Simulation summary

## WO3 etching by aqueous HF2⁻ plus NH4⁺ (cluster WO2(OH)-OWO2OH, W-O bond broken), route starting with metal binding of the new group, in 1 M pre-associated etchant with 3 extra explicit solvent waters
r2SCAN-D4/SMD//B3LYP-D4 results
remark: this method missed its lab check; the change with temperature is unreliable; the metal has fewer neighbors than in many solids, so may react far more easily than its film; the metal may hold too few waters; ωB97M-V's barriers on metals are below measured ones; forms with a further bridge, which can be much lower, were left out
decadic logarithm of the Eyring–Polanyi rate per bond in s⁻¹ at 80 °C with the pre-formed etchant complex at 1 mol dm⁻³: 5.6

## Ta in Im-3m, Cl trapped at a vacancy, vacancies in equilibrium, under 1 bar of Cl2, if no compound forms
RPBE on rescaled r2SCAN geometries results
remark: not checked against measurements
log₁₀ c_eq (dissolved Cl atoms per host atom, T = 100 °C): -29.7
log₁₀ c_eq (dissolved Cl atoms per host atom, T = 400 °C): -18.1
log₁₀ c_eq (dissolved Cl atoms per host atom, T = 800 °C): -12.7

## gaseous TiCl(NH2)3, name: triamidochlorotitanium
ωB97X-D3(BJ) results
ZPVE: 2.092 eV

## free-standing ZrO2 slab (parent phase: tetragonal P42/nmc, orientation: (110), cation layers: 8), indices based on a 3.6 × 3.6 × 5.2 Å unit cell, bare surfaces
HSE06 on r2SCAN+rVV10 geometries results
remark: not checked against measurements
parent bulk phase energy with the monoclinic (P21/c) bulk set to zero: 95.3 meV per cation

## amorphous InGaZnO4 with a low mass density of 5.53 g cm⁻³, O atom (bonded to 3 In and 1 Ga; 2.68 Å from the defect) at interstitial H (charge -1; as H on metal; nearest metals In at 2.0 Å, In at 2.0 Å, Zn at 2.4 Å, Zn at 2.9 Å and In at 3.1 Å)
HSE06 on r2SCAN geometries results
remark: such values missed their lab check; a learned potential made the glass; usually not the lowest form at this charge
nuclear quadrupole coupling constant C_Q of ¹⁷O: -2.40 MHz

## Mo in Im-3m, tungsten replacing molybdenum at the 71-degree mixed (1/2)⟨111⟩ dislocation, b = 1/2⟨111⟩, line direction ⟨111⟩, slip plane (110), defect spacing of 8.1 Å along the line
r2SCAN on PBEsol geometries results
remark: this method missed its lab check in other metals; only the best place tried, as it's hardly bound or is repelled
binding energy to the dislocation (positive = attractive): -0.02 eV

## a-InGaZnO (In:Ga:Zn = 1:1:4), O atom (neighbours Ga at 1.79 Å (which has 4 O), Zn at 1.93 Å (4 O), Zn at 1.94 Å (4 O); 3.59 Å from the defect) at an O vacancy (charge +2; the missing O was bonded to 1 In, 1 Ga and 2 Zn; nearest metals Ga at 2.0 Å, Zn at 2.1 Å, Zn at 2.6 Å, In at 2.7 Å and Zn at 3.2 Å), convolved with a 1 eV broadening function, energies calibrated on the observed peak of ZnO
r2SCAN with half a core hole results
remark: such values missed their lab check; a learned potential made the glass; includes a lasting rearrangement of the glass
oxygen K-edge photoabsorption onset (defined by σ reaching 0.25 Mb): 531.99 eV
centroid energy of the O K-edge absorption spectrum between 528 and 548 eV: 539.09 eV
energy position of peak 1 of 2 in the O K-edge X-ray absorption near-edge structure: 533.5 eV
O K-edge XAS peak position (peak 2 of 2): 537.8 eV

## amorphous Ga-Zn oxide (Ga:Zn = 1:5), O atom (bonded to 1 Ga and 3 Zn; 3.51 Å from the defect) at an O vacancy (charge 0; the missing O was bonded to 1 Ga and 2 Zn; nearest metals Ga at 1.6 Å, Zn at 1.7 Å, Zn at 2.4 Å, Zn at 2.8 Å and Zn at 2.8 Å)
HSE06 on r2SCAN geometries results
remark: such values missed their lab check; a learned potential made the glass
nuclear quadrupole coupling constant C_Q of ¹⁷O: -3.84 MHz

## bixbyite In2O3 in Ia-3, C migration by the interstitial mechanism, path: the lowest for long-range travel, charge +4
HSE06 results
remark: a rival form or path lies close; not checked against measurements
lowest principal value of the elastic dipole difference, saddle point minus orientation-averaged ground state (positive = expansive): -9.1 eV
intermediate principal value of the saddle-point elastic dipole tensor relative to the orientation-averaged ground state (positive = expansive): 2.1 eV
largest principal value of the saddle-point elastic dipole tensor relative to the orientationally averaged ground-state dipole tensor (positive for lattice expansion): 4.8 eV

## gas-phase reaction SnCl2 → SnCl + Cl
a collision-limit estimate on ωB97M(2)//PBE0-D3(BJ) results
remark: not checked against measurements; spin-orbit coupling is treated only roughly
log10(k∞,max/s⁻¹) at 200 °C: -26.1
log10(k∞,max/s⁻¹) at 300 °C: -18.8
log10(k∞,max/s⁻¹) at 400 °C: -13.6

## gaseous BiF, name: bismuth monofluoride
ωB97X-D3(BJ) results
distance between Bi and F: 2.025 Å

## AlN, layered hexagonal, buckling suppressed by constraint, cation-site dopants Ca (16.7%) and Ti (16.7%), fully relaxed, single Al32Ca8Ti8N48 SQS
r2SCAN+rVV10 results
effective coordination of Al atoms: 4.4
mean bond distance of Al to its bonded neighbours: 1.966 Å
effective coordination of Ca atoms: 4.9
mean bond distance of Ca to its bonded neighbours: 2.242 Å
effective coordination of Ti atoms: 4.5
mean bond distance of Ti to its bonded neighbours: 1.987 Å

## the reaction SiH3SiHSiH3* → SiH3SiH* + SiH3* on Si-terminated C54-TiSi2(111)
rev-vdW-DF2 results
remark: this method missed its lab check; the saddle has no imaginary mode on a rigid slab
E_TS − E_IS, with the adsorbed reactant as initial state: 0.22 eV

## amorphous In-Zn mixed oxide with a molar In-to-Zn ratio of 1:3, Zn atom (bonded to 4 O at 1.94 to 2.04 Å), pristine structure from quench run 2
HSE06 on r2SCAN geometries results
remark: such values missed their lab check; a learned potential made the glass
C_Q (e²qQ/h) of ⁶⁷Zn: 15.3 MHz

## a 5-atom Au cluster on TiN(111), with a full layer of NH in the places of the next N, lowest form found, unreacted with the surface
RPBE results
remark: the same calculation in r2SCAN+rVV10 missed its lab check; a larger cell may hold a lower, longer shape; an idealized termination
−E_form per atom of the adsorbed cluster, relative to isolated adatoms (positive = stable): 0.52 eV
dissociation energy for loss of one atom as an isolated adatom: 0.87 eV
energy per atom above the bulk-metal reference: 0.81 eV
average binding energy per atom of the supported cluster, free-atom reference (positive = bound): 1.65 eV
energy cost of dividing into two surface-bound clusters with 3 and 2 atoms: 0.72 eV

## a-Si3N4 with an areal density of 4.3 per nm² for NH2 and 4.3 per nm² for NH, RuO4 adsorbed on a full inhibitor layer of butyltrihydroxysilane (bound by Si(nBu)(OH)3 + NH2* → SiC4H11O3* + NH3; 3.4 per nm²), 1.16 nm² slab cell, gas phase at 10 Pa
transition-state theory on HSE06-D3(BJ)//r2SCAN+rVV10 results
remark: not checked against measurements; one patch of a glass that a learned potential made; the slab has a lower form; with estimated vibrations
log10 of the equilibrium fractional coverage of the molecular (non-dissociated) precursor state at 250 °C, ignoring its reactions: -8.3